r2SCAN gives Pb substituting for Sb (site 2 of 4) in Sb4S3Te3 (P1) (1 in 12) (remark: doubtful: it includes the strain energy of another functional's geometry) a substitution energy of -0.82 eV.
PET-MAD-S 1.6 (machine-learned potential) predicts that Zn6Se2STe3 (P31m) has a shear modulus (Hill average) of 26.42 GPa, a Young's modulus (Hill average) of 68.22 GPa, a highest zone-centre vibration of the computed cell of 289.3 cm⁻¹ and an energy of mixing from Zn2SeTe and Zn2STe in the P3m1 structure of -1.023 meV/atom.
LDA predicts that the AgMg (110) surface (Pm-3m) (4.6 Å film) has a work function of 4.01 eV.
WC predicts that the (001) surface of TaNb2C3 (I4/mmm) (20.2 Å film) has a density of states within about 0.2 eV of the Fermi level of 0.327 states/eV per atom.
PBE gives the GaIn2P2As (010) surface (Imm2) (18.4 Å film) an ionization energy of 4.97 eV.
PBE predicts that VTiO4 (Pc) has a density of states within about 0.4 eV of the Fermi level of 0.360 states/eV per atom, a spin polarisation near the Fermi level of 87.85 % and a largest spin moment on one atom of 0.942 μB.
TPSS predicts that Au3W (Fm-3m) (remark: doubtful: the cell and its end members may not have kept one structure) has an energy of mixing from W and Au in the Im-3m structure of 524.0 meV/atom.
HSE06 predicts that a nanosheet of SnSSe (P3m1) (1 layer) (remark: doubtful) has an electron affinity of 5.19 eV.